First-principles data

[DFT-PBEsol] AlInNa2 in I-4m2, tetragonal: volume = 22 Å³ per atom
[DFT-PBE] B2 RuTi, neutral Ti vacancy defect, Ti-rich limit, 32-atom supercell: defect formation energy = 3.9 eV
[HSE06@PBE] Ge3SiO8 in Immm: calculated widest gap near the Fermi level = 3.747 eV, calculated gap between filled and empty levels = 3.747 eV
[WC] Al2GaNb12Sn in Fm-3, cubic (remark: doubtful: it includes the strain energy of another functional's geometry): energy of formation = -0.2 eV per atom
[DFT-PBE] CdAl2HfO6 in P-3m1, (11-20) surface, 3.4 Å film: surface energy = 0.4 J/m²
[PW91] 6H-SiC in P63mc, B substituting for C (site 1 of 3), 1 in 24 (remark: doubtful: it includes the strain energy of another functional's geometry): substitution energy = 2.1 eV
[HSE06@PBE] guanajuatite (bismuth selenide), (001) face, thickness t = 11.4 Å: calculated band gap = 1.8 eV [expt.: bulk Bi2Se3 (tetradymite type, R-3m): band gap 0.28 eV]
[DFT-PBE] Ge4H, 2D sheet, H → Br in the outermost H layer: mean distance to the nearest neighbour = 2.428 Å, height between the outermost atoms = 15.51 Å, distance from a replaced site to the nearest atom of the rest of the film = 2.339 Å
[DFT-PBEsol] Ga3PAsSb in Cm, (010) surface, 4.1 Å film: calculated band gap = 1.4 eV
[DFT-r2SCAN] Sr2MgH6, (10-10) film, about 9 Å thick (on the ordered crystal's own axes), with I for the outermost H: electron affinity = 2.9 eV
[PET-MAD-S 1.6 (machine-learned potential)] zinc-blende GaSb in F-43m: bulk modulus = 49 GPa [expt.: bulk modulus 56.3 GPa (zincblende)]
[DFT (LDA)] AlO6ScY2(11-20) slab in R-3, rhombohedral, thickness t = 10.9 Å: calculated smallest direct gap = 3.728 eV
[PBE+D3(BJ)] CuO2Sn in P4mm, tetragonal: lattice constant a = 3.847 Å, lattice constant c = 4.132 Å, density = 5.817 g/cm³, mean distance to the nearest neighbour = 2.032 Å, mean spacing of the layers = 4.132 Å
[HSE06@PBE] Ge5S2Te3(010) slab in Cm, monoclinic, thickness t = 6.0 Å: electron affinity = 4.0 eV
[DFT-r2SCAN] Mg3O5Zn2 in R-3m, rhombohedral, F at the O position (site 1 of 3), 1-in-20 replacement: calculated widest gap near the Fermi level = 2.950 eV, calculated gap between filled and empty levels = 0.000 eV
[DFT-PBEsol] GeLi4MgO8SiZn in Pm, monoclinic: density = 3.439 g/cm³, mean distance to the nearest neighbour = 1.796 Å, lattice constant a = 4.968 Å, lattice constant b = 6.182 Å, lattice constant c = 5.441 Å, β of the conventional cell = 90.11 °
[DFT-PBE] B2FeNi in Amm2, orthorhombic: lattice constant a = 2.995 Å, lattice constant b = 2.913 Å, lattice constant c = 7.349 Å, density = 7.052 g/cm³, mean distance to the nearest neighbour = 1.963 Å, shortest distance between two atoms = 1.819 Å
[DFT (LDA)] N-phase sodium niobate(11-20) slab, thickness t = 5.5 Å (remark: doubtful: it includes the strain energy of another functional's geometry): surface energy = 1.0 J/m²
[MACE-MPA-0 (machine-learned potential)] AuGaLi2 in F-43m, cubic, Al at the Ga position, 1-in-8 replacement: substitution energy = 0.1 eV
[DFT-PBEsol] GaAlNP in R3m, (11-20) surface, 8.6 Å film: surface energy = 0.4 J/m²
[PET-OMat-S (machine-learned potential)] Li2PdH4 in I4/mmm, (101) surface, 7.4 Å film: surface energy = 0.2 J/m²
[MACE-MPA-0 (machine-learned potential)] CoCu3 in Pm-3m, cubic: bulk modulus = 141 GPa
[DFT-PBEsol] Al4Sr in I4/mmm, tetragonal, La at the Sr position, 1-in-5 replacement: lattice constant a = 4.404 Å, lattice constant c = 11.12 Å, mean distance from the doped site to its 16 nearest neighbours = 3.449 Å, change in volume per atom = -0.994 %
[DFT-HSE06] TiSn2S3Se3 in R3, sheet, 3 layers: calculated band gap = 0.6 eV
[DFT-PBE] C2GeSi2Sn in P3m1, trigonal, Sb at the Ge position, 1-in-9 replacement: lattice constant a = 3.532 Å, lattice constant c = 8.860 Å, mean distance from the doped site to its 3 nearest neighbours = 2.470 Å, change in volume per atom = 0.937 %
[DFT-PBEsol] Zr3Ti4N7 in C2/m, neutral N vacancy (site 4 of 4), 42-atom cell: mean outward shift of the defect site's first shell of neighbours = 0.055 Å, largest shift of a host atom = 0.103 Å
[DFT-PBE] HfNiSi, (110) film, about 10 Å thick (on the ordered crystal's own axes), with Pd for the outermost Hf: density of states within about 0.2 eV of the Fermi level = 0.721 states/eV per atom
[DFT-PBEsol] GePd2Si(001) slab in P2_1, monoclinic, thickness t = 21.4 Å (remark: doubtful: it includes the strain energy of another functional's geometry): surface energy = 0.9 J/m²
[DFT-PBE] CdMg2O6Zn3 in Cm, monoclinic: lattice constant a = 12.17 Å, lattice constant b = 3.345 Å, lattice constant c = 7.932 Å, density = 4.815 g/cm³, mean distance to the nearest neighbour = 2.013 Å, β of the conventional cell = 104.5 °
[RPBE] cobalt, (0001) surface slab, roughly 8 angstroms thick: density of states within about 0.2 eV of the Fermi level = 0.699 states/eV per atom, spin polarisation near the Fermi level = -58.12 %, largest spin moment on one atom = 1.751 μB
[DFT-PBE] Mg5Au in R32, neutral Au-on-Mg antisite (next to 3 Au and 9 Mg), 24-atom cell: density of states within about 0.4 eV of the Fermi level = 0.354 states/eV per atom
[PBE+D3(BJ)] tetragonal tin monoxide, 2D sheet, 4L: ionization potential = 4.2 eV [expt.: SnO (P4/nmm): ionisation energy 4.65 eV (film, p-type, measured in air, photoelectron spectroscopy in air)]